Calculated properties

* SrV2PdO8 in P-3, no. 147: r²SCAN+D3(BJ) (remark: without LO-TO splitting) maximum zone-center phonon frequency (no LO-TO splitting) 959 cm-1
* ZnPdP in F-43m, no. 216: MACE-MPA-0 (machine-learned potential) (remark: without LO-TO splitting) maximum zone-center phonon frequency (no LO-TO splitting) 201 cm-1
* YAlCO in R-3m, no. 166: SOGGA hole eff. mass (directional harmonic avg.) 0.398 m₀
* LaRu in P63/mmc, no. 194: DFT (r2SCAN) electrical resistivity at 300 K 13.7 μΩ·cm